First-principles data

Task: estimate the DFT (r2SCAN) result for Ba₃Ti₂O₇ [Fmm2, No. 42].
Answer: √⟨u_a²⟩ of O at 298 K 0.085 Å, rms vibrational amplitude of O in the b direction at 298 K 0.081 Å and r.m.s. amplitude of thermal vibration of O along the c-axis at T = 298 K 0.085 Å

Q: What does DFT (r2SCAN) give for AgHgF₄ [I4/mcm, No. 140] (T/K = 300)?
A: The lattice thermal conductivity κ_L is 2.1 W m⁻¹ K⁻¹, the lattice contribution to thermal conductivity in the isotopically pure limit is 2.1 W m⁻¹ K⁻¹, the lattice thermal conductivity including grain-boundary scattering (100 nm grains) is 1.7 W m⁻¹ K⁻¹, the phonon thermal diffusivity is 0.78 mm²/s, the volumetric heat capacity at constant volume is 2.67 MJ/(m³ K) and the heat-capacity-weighted anharmonic linewidth (% of frequency) is 7.0.

Task: estimate the r²SCAN+rVV10 result for In₂GeSe [I4̄2d, No. 122] (T/K = 600).
Answer: lattice thermal conductivity κ_L 2.8 W m⁻¹ K⁻¹, lattice contribution to thermal conductivity in the isotopically pure limit 2.8 W m⁻¹ K⁻¹, lattice thermal conductivity including grain-boundary scattering (100 nm grains) 1.7 W m⁻¹ K⁻¹, phonon thermal diffusivity 2.0 mm²/s, volumetric heat capacity at constant volume 1.40 MJ/(m³ K) and heat-capacity-weighted anharmonic linewidth (% of frequency) 3.9

Task: estimate the r²SCAN+rVV10 result for zinc-blende CdSe [F-43m].
Answer: α_V/3 at 300 K 2.9 ×10⁻⁶ K⁻¹, average linear CTE (300–1000 K) 3.2 ×10⁻⁶ K⁻¹, direction-averaged linear thermal expansivity at 300 K from a full quasi-harmonic calculation 3.0 ×10⁻⁶ K⁻¹, Grüneisen parameter γ at 300 K 0.33, thermal pressure coefficient at 300 K 0.47 MPa/K and ΔV_ZP/V_static 0.29 % of volume
In experiments on CdSe (P63mc), the linear thermal expansion coefficient is 3.8 10⁻⁶/K (300 K).

Q: What does DFT (r2SCAN) give for PbBiO(PO4) [P-1]?
A: The energy above the ground-state hull is 0.0 meV per atom, the cohesive energy is 4.76 eV atom⁻¹, the mass per unit volume is 7.17 g/cc and the ΔH_f (incl. SOC) is -1.825 eV atom⁻¹.

Task: estimate the PBEsol + SOC result for NaZr2AsTe2 [R-3m].
Answer: superconducting transition temperature for μ* = 0.10 1.0 K and superconducting transition temperature for μ* = 0.16 0.21 K

Q: What does DFT (r2SCAN) give for Au3AsS3 [R3c] (at 300 K)?
A: The a-axis lattice thermal conductivity is 0.85 W m⁻¹ K⁻¹, the lattice thermal conductivity along the b axis is 0.85 W m⁻¹ K⁻¹ and the phonon thermal conductivity parallel to c is 1.1 W m⁻¹ K⁻¹.

Q: What does DFT (r2SCAN) give for Li₃TaO₄ [P2/c, No. 13]?
A: The electronic contribution to the dielectric constant is 3.58, the ionic permittivity is 14.4, the index of refraction (n) is 1.89, the birefringence Δn is 0.164, the electronic zero-frequency reflectivity R(0) is 0.095 and the electronic polarizability is 8.22 Å³ per formula unit.

Q: What does DFT (r2SCAN) give for Hg₃BeTe₄ [I4̄2m, No. 121]?
A: The thermal-expansion term (dE_g/dT)_TE at 300 K is 0.00 meV/K, the thermal-expansion term of the zero-point band-gap renormalisation is -12 meV and the band gap shift at 300 K due to zero-point and thermal lattice expansion is -5 meV.

Q: What does DFT (r2SCAN) give for olivine-type NaTmGeO₄ (T/K = 600)?
A: The median MFP of heat-carrying phonons is 19 nm, the median group velocity of heat-carrying phonons is 2.7 km s⁻¹ and the median heat-carrier lifetime is 6.5 ps.

Q: What does HSE06 + SOC give for electrons in Sr3In2O6 [I4/mmm]?
A: The thermopower S with 1e+18 carriers/cm³ at 600 K is -461 uV/K, the thermopower S with 1e+19 carriers/cm³ at 600 K is -268 uV/K and the thermopower S with 1e+20 carriers/cm³ at 600 K is -107 uV/K.

Q: What does r²SCAN+rVV10 give for LiAgGa₂Te₄ [I4̄, No. 82] (T/K = 300)?
A: The single-grain lattice thermal conductivity κ_l (a axis, 100 nm grain) is 1.5 W m⁻¹ K⁻¹, the b-axis lattice thermal conductivity of a single 100 nm grain is 1.5 W m⁻¹ K⁻¹ and the κ_L along c in a single 100 nm grain is 1.3 W m⁻¹ K⁻¹.

Task: estimate the HSE06 + SOC result for p-type conduction in HP-KB₃O₅ (remark: The holes are so heavy that they may hop rather than move in bands, which the calculation assumes).
Answer: thermopower S with 1e+18 carriers/cm³ at 900 K 783 uV/K, thermopower S with 1e+19 carriers/cm³ at 900 K 585 uV/K, thermopower S with 1e+20 carriers/cm³ at 900 K 386 uV/K and thermopower S with 1e+21 carriers/cm³ at 900 K 186 uV/K

Task: estimate the DFT (r2SCAN) result for CdGeN₂ [I4̄2d, No. 122].
Answer: refractive index n_⊥ for polarisation normal to c 2.514 and refractive index n_c (E ∥ c) 2.493

Q: What does r²SCAN+rVV10 and r²SCAN give for ordered Mg₀.₅Cd₀.₅GeAs₂ [I4̄, No. 82]?
A: The centre wavenumber of the strongest Raman band is 103 cm^-1, the integrated intensity of the strongest Raman line as a percentage of the total is 21, the Raman efficiency dS/dΩ of the most intense line is 3500 ×10⁻⁹ per cm per sr, the total Raman scattering efficiency is 16000 ×10⁻⁹ per cm per sr and the average electronic dielectric constant is 11.67.

Task: estimate the DFT (r2SCAN) result for GeAs₄S₈ [F4̄3m, No. 216] (remark: signs depend on the cell's orientation).
Answer: r41 Pockels coefficient 3.25 pm/V